Calculated properties

Task: estimate the DFT (PBEsol) result for Zn2Mg (Cmcm).
Answer: average distance from Mg to its 12 nearest neighbors 2.941 Å